{"compound": "tetragonal BaPdF4", "space_group": "P4/mbm, no. 127", "system": "element: F", "method": "an NMR calculation (GIPAW in PBEsol)", "largest NMR shielding tensor span among fluorine-19 sites [ppm]": 664}